[r2SCAN] amorphous HfO2 film with TiN(001) top and bottom electrodes, interface index 2 (remark: one small model of the interface; the same calculation in HSE06 failed its lab check): electron barrier from the Fermi level to the oxide's CBM = 0.75 eV
[HSE06] stack of monoclinic HfO2(010) between W(110) electrodes with 5.6 more O per nm², interface index 2 (remark: one small model of the interface; this method failed its lab check): electron barrier from the Fermi level to the oxide's CBM = 1.95 eV